DFT results

According to harmonic transition-state theory on r2SCAN+rVV10//rev-vdW-DF2, the reaction Ru(C2H5)(CO)2* → Ru(CO)2* + C2H5* on Ru(0001) (remark: the same calculation in rev-vdW-DF2 missed its lab check on barriers) has a log10 of the forward rate constant in s⁻¹ (200 °C) of 3.6, a log10 of the forward rate constant in s⁻¹ (300 °C) of 5.4, a log10 of the forward rate constant in s⁻¹ (400 °C) of 6.6 and a log10 of the backward rate constant in s⁻¹ (300 °C, per site at unit coverages) of 4.7. At the harmonic transition-state theory on RPBE//rev-vdW-DF2 level, the reaction MoO(Cp)* → Mo(Cp)* + O* on Mo(110) (remark: the barrier may be too low, as DFT didn't follow the whole path) shows a log10 of the forward rate constant in s⁻¹ (200 °C) of 5.5, a log10 of the forward rate constant in s⁻¹ (300 °C) of 6.7, a log10 of the forward rate constant in s⁻¹ (400 °C) of 7.6 and a log10 of the backward rate constant in s⁻¹ (300 °C, per site at unit coverages) of 5.9. According to harmonic transition-state theory on RPBE//rev-vdW-DF2, cyclo[C(O)CCHCH₂CCHCHCH₂]* + O* → cyclo[C(O)CCHCHCCHCHCH₂]* + OH* on Rh(211) has a log10 of the forward rate constant in s⁻¹ (200 °C, per site at unit coverages) of -0.5, a log10 of the forward rate constant in s⁻¹ (300 °C, per site at unit coverages) of 1.8, a log10 of the forward rate constant in s⁻¹ (400 °C, per site at unit coverages) of 3.4 and a log10 of the backward rate constant in s⁻¹ (300 °C, per site at unit coverages) of -1.5.